DFT results

formula; space group; case; method; result
tetragonal Mo₇Ir; I4/mmm; -; GGA-PBEsol; "density of electronic states g(E) within roughly 0.2 eV on either side of the Fermi level 0.985 states/eV per atom; Hill-averaged shear modulus G_H 114.6 GPa; E_VRH 303.5 GPa; C11 444.7 GPa; C12 206.1 GPa; C13 217.2 GPa"
1T-palladium diselenide; -; +1.5% shear deformation between [0001] and [11̄00]; LDA; "density of electronic states g(E) within roughly 0.2 eV on either side of the Fermi level 0.413 states/eV per atom; average Fermi velocity 5.147 10⁵ m/s; energy relative to the unstrained structure 0.387 meV atom⁻¹; shear stress τ 0.519 GPa"